DFT results

crystal, symmetry, system, method, remark, result
InSeS, "P21/c, No. 14", -, r2SCAN + SOC, -, undoped Seebeck coefficient with scattering by density of states (900 K) -710 μV/K
MgIn2SnAs4, "I-42m, No. 121", -, r2SCAN and r2SCAN+rVV10, -, highest polar longitudinal frequency 304 cm-1
Rb2H2Te, "C2/c, No. 15", -, r2SCAN+rVV10, has imaginary modes; without LO-TO splitting, top optical phonon 4254 cm⁻¹
Ga2O(PO4), "P-1, No. 2", at 600 K, r²SCAN, -, lattice thermal conductivity 1.8 W/(m K); isotopically pure lattice thermal conductivity 1.8 W/(m K); lattice thermal conductivity in 100 nm grains 1.7 W/(m K); lattice thermal diffusivity 0.54 mm²/s; isochoric heat capacity 3.42 MJ/(m³ K); heat capacity weighted anharmonic linewidth percent of frequency 7.4
Aurivillius-phase strontium bismuth tantalum oxide, "Cmc21, No. 36", -, r²SCAN, signs depend on the cell's orientation, ions' part of the Pockels coefficient (r33) 16.5 pm/V; ions' part of the Pockels coefficient (r23) 13.0 pm/V; ions' part of the Pockels coefficient (r42) 11.7 pm/V; ions' part of the Pockels coefficient (r13) 2.48 pm/V; ions' part of the Pockels coefficient (r51) -0.81 pm/V
Sr8P5F, "I-4, No. 82", negative charge carriers (e⁻), HSE06 + SOC, -, Seebeck coefficient at 900 K (doping 1e+18 per cm³) -530 μV/K; Seebeck coefficient at 900 K (doping 1e+19 per cm³) -334 μV/K; Seebeck coefficient at 900 K (doping 1e+20 per cm³) -160 μV/K; Seebeck coefficient at 900 K (doping 1e+21 per cm³) -42 μV/K
FeCO3 (iron(II) carbonate), "C2/c, No. 15", at 600 K, r2SCAN+U, -, lattice thermal conductivity (a) 4.1 W/(m K); lattice thermal conductivity (b) 3.7 W/(m K); lattice thermal conductivity (c) 3.7 W/(m K)
Cu3(CO3)2(OH)2, P21/c, at 300 K, r²SCAN, -, frequency below which heat is carried in 100 nm grains (50%) 57 cm-1; frequency below which heat is carried in 100 nm grains (90%) 149 cm-1
Ag2ScAlTe4, "I-4, No. 82", -, r²SCAN, signs depend on the cell's orientation, second-harmonic coefficient (d14) 79.9 pm/V; second-harmonic coefficient (d31) -5.75 pm/V
NbPt2, Immm, -, r²SCAN, -, "rms displacement at 298 K (Nb, a) 0.065 Å; rms displacement at 298 K (Nb, b) 0.055 Å; rms displacement at 298 K (Nb, c) 0.060 Å; rms displacement at 298 K (Pt, a) 0.064 Å; rms displacement at 298 K (Pt, b) 0.060 Å; rms displacement at 298 K (Pt, c) 0.058 Å"
Ag2CdSiSe4, "I-42m, No. 121", -, r²SCAN, signs depend on the cell's orientation, second-harmonic coefficient (d14) -20.8 pm/V
AlB2-type manganese diboride, "P6/mmm, No. 191", "B 1s photoelectron line, reference: ZrB2, in space group 191", r²SCAN, -, binding energy from the Fermi level 188.09 eV; binding energy shift 0.19 eV; initial state part of the shift 0.28 eV; screening part of the shift -0.09 eV
HgC12N6H8Br2, "P-1, No. 2", -, r2SCAN and r2SCAN+rVV10, -, static permittivity 5.1
PbZrO4, "I41md, No. 109", -, r²SCAN, -, electron Frohlich coupling 1.17; electron polaron binding 79 meV; electron polaron mass 0.37 m_e; hole Frohlich coupling 2.95; hole polaron binding 206 meV; hole polaron mass 3.6 m_e
Cs7Au5O2, "Immm, No. 71", -, r²SCAN, -, "rms displacement at 298 K (O, a) 0.151 Å; rms displacement at 298 K (O, b) 0.119 Å; rms displacement at 298 K (O, c) 0.170 Å"
K6MgO4, P63mc, electrons, HSE06 + SOC, -, highest power factor over relaxation time (300 K) 3.0 ×10¹⁰ W/(m K² s); highest power factor over relaxation time (600 K) 7.8 ×10¹⁰ W/(m K² s); highest power factor over relaxation time (900 K) 13 ×10¹⁰ W/(m K² s)
ordered Sr0.5Ca0.5O, "R-3m, No. 166", -, r²SCAN, -, energy of formation -3.07 eV per atom
ordered In0.75Ga0.25N, "Cm, No. 8", -, r²SCAN, -, Frohlich binding (hole) 52 meV; Frohlich binding (electron) 11 meV
V3MoO6, "R3, No. 146", -, PBEsol+U, -, elastic constant (C11) 308 GPa; elastic constant (C12) 150 GPa; elastic constant (C13) 170 GPa; elastic constant (C33) 321 GPa; elastic constant (C44) 36.2 GPa; elastic constant (C14) -8.7 GPa
Ca3B2S6, C2/c, electrons, HSE06 + SOC, -, Seebeck coefficient at 300 K (doping 1e+18 per cm³) -630 μV/K; Seebeck coefficient at 300 K (doping 1e+19 per cm³) -433 μV/K; Seebeck coefficient at 300 K (doping 1e+20 per cm³) -241 μV/K; Seebeck coefficient at 300 K (doping 1e+21 per cm³) -85 μV/K
InB5O8(OH)2, C2, -, r²SCAN, -, energy of formation -2.24 eV per atom
molysite (FeCl3), R-3, -, r2SCAN+U+rVV10, -, calculated band gap 2.17 eV
layered double perovskite Cs4Bi2MnCl12, -, -, r2SCAN+U+rVV10 and HSE06, -, strongest infrared line 218 cm-1; strongest infrared line's intensity 1623 km/mol; total infrared intensity 3455 km/mol; highest polar longitudinal frequency 295 cm-1
Sr4PtO6, R-3c, holes, r2SCAN + SOC, "The holes are so heavy that they may hop rather than move in bands, which the calculation assumes", highest power factor over relaxation time (300 K) 6.0 ×10¹⁰ W/(m K² s); highest power factor over relaxation time (600 K) 5.4 ×10¹⁰ W/(m K² s); highest power factor over relaxation time (900 K) 5.0 ×10¹⁰ W/(m K² s)
Ba2Bi2Si4O13, C2/c, at 300 K, r²SCAN, -, cubic forces at classical thermal displacements percent of harmonic 14; four phonon percent of heat carrying phonons scattering 13; tunnelling percent of conductivity 26
YMn2Ge2, "I4/mmm, No. 139", -, r²SCAN, -, energy of formation -0.59 eV per atom
stannite copper magnesium tin sulfide, -, at 300 K, r²SCAN, -, median free path (heat carriers) 130 nm; median speed (heat carriers) 2.5 km/s; median lifetime (heat carriers) 45 ps
Mn2VS4, P-1, at 300 K, r²SCAN, -, frequency below which heat is carried (50%) 60 cm-1; frequency below which heat is carried (90%) 143 cm-1
β-Si3N4, P63/m, "Si 2p core level, reference: silicon, in space group 227", r²SCAN, -, binding energy from the valence band top 100.44 eV; binding energy shift 1.65 eV; initial state part of the shift 0.05 eV; screening part of the shift 1.60 eV
Y2Ti4O11, "C2/c, No. 15", at 600 K, r²SCAN, -, lattice thermal conductivity (a) 1.4 W/(m K); lattice thermal conductivity (b) 2.1 W/(m K); lattice thermal conductivity (c) 1.8 W/(m K)
C14H18O12S2Zn, P-1, -, HSE, -, electronic permittivity 2.83; refractive index 1.68; birefringence 0.314; reflectance below the gap 0.065; electronic polarisability 38.8 Å³ per formula unit
InSe3, P1, at 600 K, r2SCAN+rVV10, -, median free path (heat carriers) 10 nm; median speed (heat carriers) 1.4 km/s; median lifetime (heat carriers) 6.3 ps